scandium trialuminide (Al3Sc) in Pm-3m, cubic, P hopping between interstitial positions, P_PH3 = P_H2 = 1 bar, hypothetical dilute solution with compound formation suppressed by RPBE + harmonic transition-state theory on rescaled r²SCAN geometries and vibrations (remark: not checked against measurements) => log10 permeability in atoms/(m·s) at 100 °C -23.4, log10 permeability in atoms/(m·s) at 400 °C -2.6, log10 permeability in atoms/(m·s) at 800 °C 7.2
zircon-type hafnium orthosilicate, Hf vacancy (VHf), charge -1, spin 1/2, about C1 symmetry, nucleus: Hf with 8 O at 2.10 to 2.26 Å, 4.55 Å from the atom with the most spin by r²SCAN on HSE06 geometries (remark: this charge is never the stable one) => spin density integrated over the atom's Voronoi cell -0.001 electrons
parallel bilayer of CdI2-type PbCl2 on InSe with its upper layer shifted 5/12 of the cell's long diagonal from AbbA AbC stacking, sites lettered from the bottom, anions in capitals, strained to a common lattice, AbbA BcA is at 1/3 by r²SCAN+rVV10 (remark: not checked against measurements) => energy measured from the AbbA BcA stacking sequence 9.40 meV per unit cell, vdW gap d_vdW (atomic plane to atomic plane) 3.103 angstrom, change in electrostatic potential from the bottom vacuum to the top vacuum 72.0 mV
aluminum interstitial in amorphous Zr2Al2O7, charge q = +3, EF − E_VBM = Eg/2, mean of the per-cell minimum-energy sites by PBEsol on r²SCAN geometries (remark: not checked against measurements; a learned potential made the glass) => insertion energy relative to bulk Al -3.25 eV, solution energy relative to a free aluminum atom -7.06 eV
iridium ditelluride (IrTe2) in C2, monoclinic, at the r2SCAN equilibrium geometry, lattice constants ordered b < a < c by HSE06 hybrid DFT (remark: without dispersion, so weakly bound layers or chains may lie too far apart) => average Fermi velocity 6.55 ×10⁵ m/s
the reaction NHN* → N2* + H* on N/Ti-terminated TiN(100) by r²SCAN+rVV10//rev-vdW-DF2 (remark: not checked against measurements) => ΔrE for separately adsorbed species -0.47 eV
gallium(III) phosphide (GaP), P vacancy (VP), charge 0, spin 1/2, about Cs symmetry, nucleus: P with 4 Ga at 2.35 to 2.37 Å, 2.36 Å from the atom with the most spin, mean of 2 alike by PBEsol on HSE06 geometries (remark: this charge is never the stable one) => spin density integrated over the atom's Voronoi cell 0.033 electrons
clean Mo(110), inhibitor layer of isopropanol (bound by iPrOH → C3H7O* + ½ H2), slab cell with a surface area of 1.54 nm² by RPBE//r²SCAN+rVV10 (remark: r2SCAN+rVV10 missed its lab check on layers' densities and losses; the full layer's count is a toss-up) => differential reaction energy per molecule between coverages of 3.3 and 3.9 nm⁻² -0.03 eV, differential reaction energy per molecule between coverages of 3.9 and 4.6 nm⁻² 1.39 eV